Calculated properties

Formula; Method; Length of the breaking C-H bond in the transition state [Å]; H···O distance in the TS geometry (bond making) [Å]; Imaginary frequency of the transition state (magnitude, rigid slab) [cm-1]; Transition-state net Bader charge of the adsorbate [e]; E_ZPE(TS) − E_ZPE(IS) [eV]
the reaction CH3NC(CH3)NCH* + O* → CH3NC(CH3)NC* + OH* on Ru(10-15); rev-vdW-DF2; 1.78; 1.04; 48; -1.20; -0.07